Zr2CdC (P63/mmc) was studied in r2SCAN meta-GGA, where its theoretical density equals 6.94 g/cm^3, its decomposition energy ΔEd (compound minus competing phases) equals 29 meV atom⁻¹, its atomization energy per atom equals 5.64 eV/atom and its density of states at the Fermi level equals 0.53 per eV per atom. Within r2SCAN meta-GGA, rhombohedral Zn5InTe6 (R3m) is found to have a theoretical density of 5.75 g/cm^3, a decomposition energy ΔEd (compound minus competing phases) of 53 meV atom⁻¹, an atomization energy per atom of 2.45 eV/atom and a density of states at the Fermi level of 0.15 per eV per atom. Sr2BiCuTi2O9 (Cc) was studied in r2SCAN meta-GGA, where its theoretical density equals 6.37 g/cm^3 and its atomization energy per atom equals 5.56 eV/atom. CeTi2O6 (C2/m) was studied in r2SCAN meta-GGA, where its theoretical density equals 4.92 g/cm^3, its decomposition energy ΔEd (compound minus competing phases) equals 5 meV atom⁻¹ and its atomization energy per atom equals 6.83 eV/atom. monoclinic Ba2PbTeO6 (C2/m) was studied in r2SCAN+rVV10, where its theoretical density equals 7.30 g/cm^3, its decomposition energy ΔEd (compound minus competing phases) equals -20 meV atom⁻¹ and its atomization energy per atom equals 4.90 eV/atom. KSc2AsS2 (P-3m1) was studied in r2SCAN+rVV10, where its theoretical density equals 3.38 g/cm^3, its decomposition energy ΔEd (compound minus competing phases) equals 9 meV atom⁻¹ and its atomization energy per atom equals 4.99 eV/atom. Within r2SCAN+rVV10, NiIrGe2 (Pmc21) is found to have a theoretical density of 11.48 g/cm^3, a decomposition energy ΔEd (compound minus competing phases) of 25 meV atom⁻¹, an atomization energy per atom of 5.48 eV/atom and a density of states at the Fermi level of 0.29 per eV per atom. orthorhombic Ba2CdO3 (Pnma) was studied in r2SCAN+rVV10, where its theoretical density equals 6.30 g/cm^3, its decomposition energy ΔEd (compound minus competing phases) equals 83 meV atom⁻¹ and its atomization energy per atom equals 4.64 eV/atom. orthorhombic Ni2PtP (Cmcm) was studied in DFT-LDA, where its theoretical density equals 12.44 g/cm^3, its decomposition energy ΔEd (compound minus competing phases) equals -36 meV atom⁻¹ and its density of states at the Fermi level equals 0.38 per eV per atom. Within r2SCAN meta-GGA, orthorhombic Y4O3N2 (Cmcm) is found to have a theoretical density of 5.59 g/cm^3, a decomposition energy ΔEd (compound minus competing phases) of 90 meV atom⁻¹ and an atomization energy per atom of 6.77 eV/atom. Within r2SCAN meta-GGA, Pt3AuSb8 (R-3) is found to have a theoretical density of 10.32 g/cm^3, a decomposition energy ΔEd (compound minus competing phases) of 9 meV atom⁻¹, an atomization energy per atom of 3.81 eV/atom and a density of states at the Fermi level of 0.30 per eV per atom. monoclinic Se2S7 (C2) was studied in r2SCAN+rVV10, where its theoretical density equals 2.36 g/cm^3 and its decomposition energy ΔEd (compound minus competing phases) equals 37 meV atom⁻¹. Within r2SCAN+rVV10, monoclinic EuIn16Ga18GeAs36 (Pm) is found to have a theoretical density of 5.48 g/cm^3, a decomposition energy ΔEd (compound minus competing phases) of 55 meV atom⁻¹ and an atomization energy per atom of 3.33 eV/atom. Within r2SCAN meta-GGA, Lu6PdCl10 (P-1) is found to have a theoretical density of 5.43 g/cm^3, a decomposition energy ΔEd (compound minus competing phases) of 83 meV atom⁻¹ and an atomization energy per atom of 4.55 eV/atom. α-SrSiO3 was studied in r2SCAN meta-GGA, where its theoretical density equals 3.65 g/cm^3, its decomposition energy ΔEd (compound minus competing phases) equals -57 meV atom⁻¹ and its atomization energy per atom equals 6.27 eV/atom. When it is measured, the density is 3.65 g/cm³ (monoclinic). Within r2SCAN+rVV10, monoclinic Ra28In24OSe19 (Cm) is found to have a theoretical density of 6.75 g/cm^3, a decomposition energy ΔEd (compound minus competing phases) of 31 meV atom⁻¹, an atomization energy per atom of 3.74 eV/atom and a density of states at the Fermi level of 0.11 per eV per atom.